With PBE, we obtain for wurtzite InN [P63mc] a lowest optical phonon at the zone centre (negative if imaginary) of 83.49 cm⁻¹.

With PBE, we obtain for Mg4Sn3SiP8 [#156] a lowest optical phonon at the zone centre (negative if imaginary) of 54.54 cm⁻¹.

Calculations on ordered Ge0.9Si0.1 [#119] (+3.6% [001]/[100] shear strain) with GFN1-xTB (tight binding) yield a lowest optical phonon at the zone centre (negative if imaginary) of 49.71 cm⁻¹.

Calculations on Cu3Au-type Pt3Sn with PET-OMAD-S (machine-learned potential) yield a lowest optical phonon at the zone centre (negative if imaginary) of 91.89 cm⁻¹.

With PBE+D3(BJ), we obtain for brucite MgH2O2 (+4.5% [0001]/[1-100] shear strain) a lowest optical phonon at the zone centre (negative if imaginary) of 280.1 cm⁻¹.

Calculations on Cd4SeSTe2 [Pm] with PBEsol yield a lowest optical phonon at the zone centre (negative if imaginary) of 21.53 cm⁻¹.

With LDA, we obtain for Au4In7Sn [#215] a lowest optical phonon at the zone centre (negative if imaginary) of 52.73 cm⁻¹.

With PBEsol, we obtain for ordered AlSb0.75P0.25 [#215] (+3% axial strain in the [111] direction) a lowest optical phonon at the zone centre (negative if imaginary) of 67.20 cm⁻¹.